Formula  Space group  Method  CIELAB lightness L*  a* coordinate in CIELAB color space  CIELAB b*  C*$_{ab}$
tetragonal Zr$_2$AgAl  I4/mmm, tetragonal  r2SCAN meta-GGA  73  -1  0.00  1
trigonal HfZrBiSb  P$\bar{3}$m1, trigonal  r²SCAN+rVV10  73  3  -1  3
cubic NbV$_4$Sn  F$\bar{4}$3m, cubic  r2SCAN meta-GGA  81  -3  4  5
monoclinic BaRh$_2$As$_2$  C2/c, monoclinic  r2SCAN meta-GGA  73  1  5  5
orthorhombic Y$_4$PdS$_3$  Cmmm, orthorhombic  r2SCAN meta-GGA  68  1  4  4
hexagonal Zn$_2$InGa$_9$  P6/mmm, hexagonal  r2SCAN meta-GGA  94  0.00  0.00  0.00
LaBi5  Cmmm  r²SCAN+rVV10  87  0.00  1  1
rhombohedral SrLa$_3$Rh$_8$  R3m, rhombohedral  r2SCAN meta-GGA  81  5  8  9
half-Heusler DyAuPb  -  r2SCAN meta-GGA  80  -1  4  4
orthorhombic CaAu$_8$Sn$_2$  Immm, orthorhombic  r2SCAN meta-GGA  87  0.00  5  5
rhombohedral CaHfZn$_{17}$  R3m, rhombohedral  r2SCAN meta-GGA  82  1  -4  4
Sc2AuSe  Cmcm  r2SCAN meta-GGA  69  1  12  12